DFT results

With r2SCAN meta-GGA, we obtain for NbW$_{2}$C$_{3}$ (P$\bar{6}$2m) a rigidity modulus of 223 GPa and an elastic modulus of 553 GPa.
With r2SCAN meta-GGA, we obtain for MgHgSi2O6 (C2/c) a rigidity modulus of 56 GPa and an elastic modulus of 143 GPa.